Calculated properties

According to G0W0@ωB97X-D3(BJ)//ωB97X-D3(BJ), gaseous ScH2 (name: scandium dihydride) (remark: not checked against measurements) has a binding energy of occupied level 1, counted from the highest, with levels of like energy grouped of 6.7 eV, a binding energy of occupied level 2, counted from the highest, with levels of like energy grouped of 9.3 eV, a binding energy of occupied level 3, counted from the highest, with levels of like energy grouped of 10.2 eV, a binding energy of occupied level 4, counted from the highest, with levels of like energy grouped of 10.3 eV, a binding energy of occupied level 5, counted from the highest, with levels of like energy grouped of 38.2 eV and a binding energy of occupied level 6, counted from the highest, with levels of like energy grouped of 39.1 eV.

At the G0W0@ωB97X-D3(BJ)//ωB97X-D3(BJ) level, gaseous HCN (name: hydrogen cyanide) shows a binding energy of occupied level 1, counted from the highest, with levels of like energy grouped of 13.7 eV and a binding energy of occupied level 2, counted from the highest, with levels of like energy grouped of 14.2 eV.